First-principles data

According to RPBE//rev-vdW-DF2, the reaction CH3CH(CH3)OH* → CH3CH(CH2)OH* + H* on Ru(0001) precovered with 2.0 CH2CHCHCH2 per nm² (1.02 nm² cell) (remark: any barrier to entering the layer is left out) has a TS energy vs. gas-phase reactant of 1.33 eV.